Calculated properties

DFT-PBEsol gives the (101) surface of La2SbO2 (I4/mmm, #139) (3.8 Å film) (remark: doubtful: the cells may differ in a second way, such as a distortion that only some of them made, so their differences needn't come from the stated change) an electronic density of states near the Fermi level (within about 0.2 eV) of 0.450 states/eV per atom. DFT (LDA) gives the (10-11) surface of Ag4In (R-3m, #166) (7.7 Å film) an electronic density of states near the Fermi level (within about 0.2 eV) of 0.345 states/eV per atom. DFT (r2SCAN) predicts that the (010) surface of Y2PtGa2 (C2/m, #12) (4.3 Å film) has an electronic density of states near the Fermi level (within about 0.2 eV) of 0.854 states/eV per atom. hybrid DFT (HSE06) gives the (11-20) surface of Ag2Cu5 (R-3m, #166) (6.7 Å film) (remark: doubtful) an electronic density of states near the Fermi level (within about 0.2 eV) of 0.266 states/eV per atom. r2SCAN+SOC gives the (11-20) surface of YScPd4Sn2 (R-3m, #166) (9.3 Å film) an electronic density of states near the Fermi level (within about 0.2 eV) of 0.562 states/eV per atom. DFT (LDA) predicts that the (101) surface of HfCuGe2 (P4/nmm, #129) (10.4 Å film) has an electronic density of states near the Fermi level (within about 0.2 eV) of 0.528 states/eV per atom. r2SCAN+D3(BJ) gives the (100) surface of Zr3TiMo2N6 (C2/m, #12) (15.5 Å film) an electronic density of states near the Fermi level (within about 0.2 eV) of 0.648 states/eV per atom. DFT-PBEsol predicts that the (11-20) surface of In2AuCoSb2 (R-3m, #166) (6.7 Å film) has an electronic density of states near the Fermi level (within about 0.2 eV) of 0.609 states/eV per atom. DFT-PBEsol gives the (100) surface of RuGeSi (P4/nmm, #129) (10.2 Å film) an electronic density of states near the Fermi level (within about 0.2 eV) of 0.360 states/eV per atom. hybrid DFT (HSE06) gives the (100) surface of Ca2Ni2Ge (C2/c, #15) (8.9 Å film) (remark: doubtful) an electronic density of states near the Fermi level (within about 0.2 eV) of 0.461 states/eV per atom. BEEF-vdW gives the (110) surface of Sc5PdGa4 (P4/mmm, #123) (4.7 Å film) an electronic density of states near the Fermi level (within about 0.2 eV) of 1.221 states/eV per atom. hybrid DFT (HSE06) predicts that YSc4 (I4/mmm, #139) has an electronic density of states near the Fermi level (within about 0.2 eV) of 1.503 states/eV per atom. DFT (r2SCAN) gives the (11-20) surface of Zr2BTe (P63/mmc) (7.2 Å film) an electronic density of states near the Fermi level (within about 0.2 eV) of 0.516 states/eV per atom. r2SCAN+rVV10 predicts that the (11-20) surface of SnC (R-3m, #166) (3.5 Å film) has an electronic density of states near the Fermi level (within about 0.2 eV) of 0.507 states/eV per atom. DFT-PBEsol gives the (100) surface of Ti2C (Pnma, #62) (14.9 Å film) an electronic density of states near the Fermi level (within about 0.2 eV) of 0.826 states/eV per atom. DFT-PBEsol predicts that the (001) surface of NbAu2 (I4/mmm, #139) (6.0 Å film) (remark: doubtful) has an electronic density of states near the Fermi level (within about 0.2 eV) of 1.136 states/eV per atom. DFT (r2SCAN) predicts that the (110) surface of IrPt4Ni5 (P4/mmm, #123) (7.6 Å film) has an electronic density of states near the Fermi level (within about 0.2 eV) of 1.005 states/eV per atom, a spin polarisation in the vicinity of the Fermi level of -41.63 % and a maximum atom-resolved spin moment of 1.137 Bohr magnetons. DFT-PBEsol gives a (110) film of IrCoAl2 (about 10 Å thick, with Si for the outermost Al) an electronic density of states near the Fermi level (within about 0.2 eV) of 0.442 states/eV per atom. DFT-PBEsol predicts that a (10-10) slab of Zr3C2N (about 8 Å thick ({211} on the underlying cubic axes), with Si for the outermost C) has an electronic density of states near the Fermi level (within about 0.2 eV) of 0.537 states/eV per atom. DFT (LDA) predicts that LaPdGaAl (R3m, #160) has an electronic density of states near the Fermi level (within about 0.2 eV) of 0.675 states/eV per atom and a Fermi-surface average of v_F of 3.768 10⁵ m/s. hybrid DFT (HSE06) predicts that the (110) surface of RuPtNi3Al5 (P4mm, #99) (4.2 Å film) (remark: doubtful) has an electronic density of states near the Fermi level (within about 0.2 eV) of 0.426 states/eV per atom. DFT (r2SCAN) gives the (010) surface of PdIn2 (Fddd, #70) (12.3 Å film) an electronic density of states near the Fermi level (within about 0.2 eV) of 0.416 states/eV per atom. DFT (r2SCAN) predicts that the (100) surface of Zr2AgAl2 (P4/mbm, #127) (13.2 Å film) has an electronic density of states near the Fermi level (within about 0.2 eV) of 0.541 states/eV per atom. DFT (LDA) predicts that the (010) surface of Ti5Sb (Cmmm, #65) (6.5 Å film) has an electronic density of states near the Fermi level (within about 0.2 eV) of 2.192 states/eV per atom.